Computed values

We ran transition-state theory on r²SCAN+rVV10 on the reaction [CO2]H* + RuO4 → [CO2]ORuO2(OH)* at a full inhibitor layer of HCOOH (bound by HCOOH + OH* → CHO2* + H2O; 1.4 per nm²), less one molecule per cell, on methylated a-SiO$_2$ (SiOCH model) with 2.8 Si-CH$_3$ and 1.4 OH per nm² (A = 1.45 nm², P = 10 Pa) (remark: not checked against measurements; one patch of a glass that a learned potential made; the slab may have a lower form; with estimated vibrations) and found that its Arrhenius activation energy of the surface reaction starting from the adsorbed state at 250 °C is 0.79 eV, its base-10 logarithm of the Arrhenius A factor for reaction from the adsorbed precursor state in s⁻¹ at 250 °C is 11.9, its log10 k$_{fwd}$ (k$_{fwd}$ in s⁻¹, adsorbed reactant) at 250 °C is 4.3, its lg(k$_{rev}$/s⁻¹), T = 250 °C is -7.5 and its log10 of the reaction probability at 250 °C is -6.7.
We ran transition-state theory on r²SCAN+rVV10 on the reaction Ru(dmpd)2 → C14H21Ru* + H* (by C-H scission; Ru(dmpd)2 = bis(2,4-dimethylpentadienyl)ruthenium) at a full inhibitor layer of (dimethylamino)trimethylsilane (bound by SiMe3(NMe2) → SiC5H14N* + ½ H2; 1.9 per nm²), less one molecule per cell, on bare Ru(0001) (1.57 nm² cell, gas at 10 Pa) (remark: not checked against measurements; the inhibitors move aside, over an unknown barrier; with estimated vibrations) and found that its Arrhenius activation energy of the surface reaction starting from the adsorbed state at 250 °C is 0.06 eV, its base-10 logarithm of the Arrhenius A factor for reaction from the adsorbed precursor state in s⁻¹ at 250 °C is 13.1, its log10 k$_{fwd}$ (k$_{fwd}$ in s⁻¹, adsorbed reactant) at 250 °C is 12.5, its lg(k$_{rev}$/s⁻¹), T = 250 °C is 6.7 and its log10 of the reaction probability at 250 °C is 0.0.
We ran transition-state theory on r²SCAN+rVV10 on the reaction O-H* + Ru(PhEt)(Et-chd) → O-Ru(PhEt)(Et-chd·H)* (Ru(PhEt)(Et-chd) = (1-ethyl-1,4-cyclohexadiene)(ethylbenzene)ruthenium) on amorphous Al2O3 with 7.2 OH per nm² (1.11 nm² cell, gas at 10 Pa) (remark: this method missed its lab check on sticking probabilities; a lower path may exist; crowded by its periodic images; one patch of a glass that a learned potential made; the slab has a lower form) and found that its Arrhenius activation energy of the surface reaction starting from the adsorbed state at 250 °C is 1.49 eV, its base-10 logarithm of the Arrhenius A factor for reaction from the adsorbed precursor state in s⁻¹ at 250 °C is 12.3, its log10 k$_{fwd}$ (k$_{fwd}$ in s⁻¹, adsorbed reactant) at 250 °C is -2.1, its lg(k$_{rev}$/s⁻¹), T = 250 °C is 7.9 and its log10 of the site-normalised forward rate (s⁻¹) at 250 °C, reverse step neglected is -6.0.
We ran transition-state theory on r²SCAN+rVV10 on the reaction SiMe3(OMe) → C4H11OSi* + H* (by C-H scission; SiMe3(OMe) = methoxytrimethylsilane) on Cu (111), bare (A = 0.88 nm², P = 10 Pa) (remark: this method missed its lab check on sticking probabilities) and found that its Arrhenius activation energy of the surface reaction starting from the adsorbed state at 250 °C is 1.07 eV, its base-10 logarithm of the Arrhenius A factor for reaction from the adsorbed precursor state in s⁻¹ at 250 °C is 12.2, its log10 k$_{fwd}$ (k$_{fwd}$ in s⁻¹, adsorbed reactant) at 250 °C is 1.9, its lg(k$_{rev}$/s⁻¹), T = 250 °C is 5.0 and its log10 of the reaction probability at 250 °C is -9.4.
We ran transition-state theory on rev-vdW-DF2//r²SCAN+rVV10 on the reaction MoCp2H2 → MoH(C5H5)2* + H* (MoCp2H2 = bis(cyclopentadienyl)dihydridomolybdenum) at a full inhibitor layer of (dimethylamino)trimethylsilane (bound by SiMe3(NMe2) → SiC5H14N* + ½ H2; 2.0 per nm²) on W (110), bare (A = 1.48 nm², P = 10 Pa) (remark: not checked against measurements; from a constrained structure, not a true saddle; the inhibitors move aside, over an unknown barrier; the top may be a constrained point on the way into the layer; with estimated vibrations) and found that its Arrhenius activation energy of the surface reaction starting from the adsorbed state at 250 °C is 1.12 eV, its log10 k$_{fwd}$ (k$_{fwd}$ in s⁻¹, adsorbed reactant) at 250 °C is 1.3, its lg(k$_{rev}$/s⁻¹), T = 250 °C is 0.4 and its log10 of the reaction probability at 250 °C is -11.4.
When the reaction Ru(dmbd)(CO)3 → Ru(dmbd)(CO)2* + CO (Ru(dmbd)(CO)3 = tricarbonyl(2,3-dimethylbutadiene)ruthenium) on amorphous Si$_3$N$_4$ film surface with NH$_2$ and NH site densities of 4.3 and 4.3 nm⁻², respectively (A = 1.16 nm², P = 10 Pa) is calculated with transition-state theory on HSE06-D3(BJ)//r²SCAN+rVV10 (remark: r2SCAN+rVV10 missed its lab check on sticking probabilities; its edge-sharing tetrahedra may be unusually reactive; one patch of a glass that a learned potential made; the slab has a lower form), the Arrhenius activation energy of the surface reaction starting from the adsorbed state at 250 °C is 1.89 eV, the log10 k$_{fwd}$ (k$_{fwd}$ in s⁻¹, adsorbed reactant) at 250 °C is -4.6, the lg(k$_{rev}$/s⁻¹), T = 250 °C is 1.9 and the log10 of the reaction probability at 250 °C is -15.0.
We ran transition-state theory on r²SCAN+rVV10 on the reaction [C4H9S]* + HfCl4 → Cl* + [C4H9S]HfCl3 at a full inhibitor layer of butanethiol (bound by BuSH → C4H9S* + ½ H2; 6.1 per nm²) on Co (0001), bare (A = 1.47 nm², P = 10 Pa) (remark: not checked against measurements; a higher saddle may lie on the way; an inhibitor lifts off the surface, over an unknown barrier; an unconfirmed saddle; with estimated vibrations) and found that its Arrhenius activation energy of the surface reaction starting from the adsorbed state at 250 °C is 1.75 eV, its base-10 logarithm of the Arrhenius A factor for reaction from the adsorbed precursor state in s⁻¹ at 250 °C is 12.1, its log10 k$_{fwd}$ (k$_{fwd}$ in s⁻¹, adsorbed reactant) at 250 °C is -4.7, its lg(k$_{rev}$/s⁻¹), T = 250 °C is 2.7 and its log10 of the reaction probability at 250 °C is -19.4.
When the reaction Mo(NMe2)4 → C8H23MoN4* + H* (by C-H scission; Mo(NMe2)4 = tetrakis(dimethylamido)molybdenum) at a full inhibitor layer of (dimethylamino)trimethylsilane (bound by SiMe3(NMe2) → SiC5H14N* + ½ H2; 2.0 per nm²) on bare Mo(110) (1.54 nm² cell, gas at 10 Pa) is calculated with transition-state theory on r²SCAN+rVV10 (remark: not checked against measurements; with estimated vibrations), the Arrhenius activation energy of the surface reaction starting from the adsorbed state at 250 °C is 1.14 eV, the base-10 logarithm of the Arrhenius A factor for reaction from the adsorbed precursor state in s⁻¹ at 250 °C is 9.4, the log10 k$_{fwd}$ (k$_{fwd}$ in s⁻¹, adsorbed reactant) at 250 °C is -1.5, the lg(k$_{rev}$/s⁻¹), T = 250 °C is 7.9 and the log10 of the reaction probability at 250 °C is -15.3.
When the reaction [C4H9O3P]H* + Hf(NEtMe)4 → [C4H9O3P]Hf(NEtMe)3* + HNEtMe (Hf(NEtMe)4 = tetrakis(ethylmethylamido)hafnium) at a full inhibitor layer of butylphosphonic acid (bound by BuPO3H2 + OH* → PC4H10O3* + H2O; 3.3 per nm²), less one molecule per cell, on amorphous HfO2 with 6.7 OH per nm² (1.19 nm² cell, gas at 10 Pa) is calculated with transition-state theory on HSE06-D3(BJ)//r²SCAN+rVV10 (remark: not checked against measurements; an unconfirmed saddle; one patch of a glass that a learned potential made; with estimated vibrations), the Arrhenius activation energy of the surface reaction starting from the adsorbed state at 250 °C is 0.75 eV, the log10 k$_{fwd}$ (k$_{fwd}$ in s⁻¹, adsorbed reactant) at 250 °C is 3.9 and the log10 of the reaction probability at 250 °C is -2.9.
When the reaction O-[C3H9Si]* + Hf(NMe2)4 → O-Hf(NMe2)3* + [C3H9Si]NMe2 (Hf(NMe2)4 = tetrakis(dimethylamido)hafnium) at a full inhibitor layer of (dimethylamino)trimethylsilane (bound by SiMe3(NMe2) + H* → SiC3H9* + C2H7N; 3.9 per nm²) on amorphous Ta2O5 with 4.7 OH per nm² (1.27 nm² cell, gas at 10 Pa) is calculated with transition-state theory on r²SCAN+rVV10 (remark: not checked against measurements; from a constrained structure, not a true saddle; one patch of a glass that a learned potential made; the slab has a lower form; with estimated vibrations), the Arrhenius activation energy of the surface reaction starting from the adsorbed state at 250 °C is 3.30 eV, the base-10 logarithm of the Arrhenius A factor for reaction from the adsorbed precursor state in s⁻¹ at 250 °C is 8.5, the log10 k$_{fwd}$ (k$_{fwd}$ in s⁻¹, adsorbed reactant) at 250 °C is -23.3 and the log10 of the reaction probability at 250 °C is -36.9.
We ran transition-state theory on rev-vdW-DF2//r²SCAN+rVV10 on the reaction Mo(NtBu)2(NMe2)2 → Mo(NtBu)2(NMe2)* + NMe2* (Mo(NtBu)2(NMe2)2 = bis(tert-butylimido)bis(dimethylamido)molybdenum) at a full inhibitor layer of butanethiol (bound by BuSH → C4H9S* + ½ H2; 5.6 per nm²), less one molecule per cell, on clean TiN(100) (A = 1.78 nm², P = 10 Pa) (remark: not checked against measurements; a surface atom is drawn up, over an unknown barrier; from a constrained structure, not a true saddle; its electronic state is in doubt; the reference layer relaxed to a lower form; with estimated vibrations) and found that its Arrhenius activation energy of the surface reaction starting from the adsorbed state at 250 °C is 5.89 eV, its log10 k$_{fwd}$ (k$_{fwd}$ in s⁻¹, adsorbed reactant) at 250 °C is -48.1 and its log10 of the reaction probability at 250 °C is -62.9.